Computed values

PET-OMat-S (machine-learned potential) gives In₂GaN₂As (P3m1, no. 156) an E_f of 0.0 eV/atom. PET-OMat-S (machine-learned potential) predicts that V3GaN (Cmcm) has an E_f of -0.7 eV/atom. vdW-DF2 predicts that HfSn3SSe7 (P3m1) has an E_f of -0.5 eV/atom. SCAN gives CsLaTe₂ (R-3m, no. 166) (remark: doubtful: it includes the strain energy of another functional's geometry) an E_f of -1.7 eV/atom. r²SCAN gives Sc₄PdNi₂Cu (R-3m, no. 166) an E_f of -0.5 eV/atom. AM05 predicts that ZrSiC₂ (P6₃mc, no. 186) (remark: doubtful: it includes the strain energy of another functional's geometry) has an E_f of 0.0 eV/atom. GGA-PBEsol gives MgSc₃N (Pm-3m, no. 221) an E_f of -0.9 eV/atom. BEEF-vdW gives MgZnSn₂O₆ (R3, no. 146) an E_f of -1.9 eV/atom. GGA-PBEsol predicts that In₂GaAlP₄ (P-4m2, no. 115) has an E_f of -0.3 eV/atom. HSE predicts that SbAlPAs (P-4m2) has an E_f of 0.0 eV/atom. rev-vdW-DF2 gives GaAl₂As₂Sb (Cm, no. 8) an E_f of -0.3 eV/atom. LDA gives YTi₂Ge₂ (I4/mmm, no. 139) an E_f of -0.8 eV/atom. HSE predicts that Ba2CuSi (R3m) (remark: doubtful: it includes the strain energy of another functional's geometry) has an E_f of -0.3 eV/atom. r2SCAN+D3(BJ) predicts that AuCuIn₂S₄ (I-4, no. 82) has an E_f of -0.6 eV/atom. HSE gives CaTi₂O₅ (C2, no. 5) (remark: doubtful: the cell isn't fully relaxed) an E_f of -3.2 eV/atom. PET-OMat-S (machine-learned potential) predicts that TaCuNi (P6₃/mmc, no. 194) has an E_f of -0.1 eV/atom.